| formula | space group | method | real dielectric function ε$_1$(633 nm) | imaginary dielectric function ε$_2$(633 nm) |
|---|---|---|---|---|
| ScZrPd$_2$ | Fm-3m, No. 225 | DFT (r2SCAN) | -7.1 | 8.6 |
| Hf$_5$NbSi$_4$ | P4/m, No. 83 | DFT (r2SCAN) | 3.8 | 18 |
| C15 LaOs$_2$ | Fd-3m, No. 227 | DFT (r2SCAN) | -17 | 27 |
| CaBe2Ge2-type SrPd$_2$Sb$_2$ | - | DFT (r2SCAN) | -6.9 | 7.9 |
| LuCuSn | P6$_3$mc, No. 186 | DFT (r2SCAN) | 22 | 35 |
| Ca$_3$Ga$_5$ | Cmcm, No. 63 | DFT (r2SCAN) | 3.8 | 28 |
| VMoSi | P-62m | DFT (r2SCAN) | -5.7 | 35 |
| Ca$_5$In$_6$ | Immm, No. 71 | DFT (r2SCAN) | -9.0 | 11 |
| La$_3$Zn$_3$Sn$_2$ | Cmcm, No. 63 | DFT (r2SCAN) | 2.8 | 16 |
| BaGa2H2 | P-3m1 | DFT (r2SCAN) | 7.8 | 9.9 |
| Ta$_4$C$_2$N | R-3m, No. 166 | DFT (r2SCAN) | 4.9 | 22 |
| Mg$_2$NiCuGe$_2$ | Ibam, No. 72 | DFT (r2SCAN) | -2.4 | 8.9 |